First-principles data

| Crystal | Symmetry | System | Method | Remark | Result |
|---|---|---|---|---|---|
| B5N3As2 | Cm | Te substituting for As (site 1 of 2), 1 in 6 | GGA-PBEsol | - | density of states within about 0.4 eV of the Fermi level 0.099 states/eV per atom |
| Ti2TaFe | P4/mmm | (110) surface, 12.6 Å film | HSE | - | calculated band gap 0.0 eV |
| AuAlSeS | Cm | - | r2SCAN+SOC | - | energy of mixing from AuAlS2 and AuAlSe2 in the R-3m structure 6.484 meV/atom |
| ordered In₀.₃₇₅Ga₀.₆₂₅As | Pm | neutral Vac_Ga (site 5 of 5), 32-atom cell, μi = μi(pure element) | LDA | doubtful: it includes the strain energy of another functional's geometry | formation energy 3.2 eV |
| Pt₃Cu | R3̄m | (112̄0) slab, 8.2 Å thick film | AM05 | - | work function 5.0 eV |
| Zr₂Ti₂CrN₅ | I4mm | (110) slab, 6.6 Å thick film | HSE | not the ground state; doubtful: it includes the strain energy of another functional's geometry | surface energy 1.1 J/m2 |
| MgTl₂Cl₄ | C2/m | - | WC | - | calculated band gap 3.3 eV |
| LaRuFeP2 | I-4m2 | (100) surface, 5.9 Å film | PBEsol+DMFT | - | largest lasting moment of a d shell in the paramagnet 0.594 μB; largest instantaneous moment of a d shell 1.805 μB; mass enhancement of the quasiparticles 1.388 |
| NbRuPt₂ | P4/mmm | - | LDA | - | density of states within about 0.4 eV of the Fermi level 0.564 states/eV per atom |
| IrB | - | (11-20) film, about 14 Å thick | HISS | - | density of states within about 0.2 eV of the Fermi level 0.264 states/eV per atom |
| CaPt₃B | P3̄1m | neutral Vac_Pt, simulation box of 30 atoms | HISS | - | density of states within about 0.4 eV of the Fermi level 0.230 states/eV per atom |
| Ca2AgInSe4 | I-42m | - | HSE | - | density 4.023 g/cm³; mean distance to the nearest neighbour 2.676 Å; lattice constant a 6.424 Å; lattice constant c 12.38 Å; mean distance from Ca to its 4 nearest neighbours 2.829 Å |